First-principles data

formula	space group	system	functional	result
Ge6Ni23Se4(0 1 0)	C222, orthorhombic	non-spin-polarized	r2SCAN+rVV10	work function Φ 4.54 eV
C3F6N3Th2Y7	Cm, monoclinic	-	r2SCAN	average volume per atom 15.2 Å³ per atom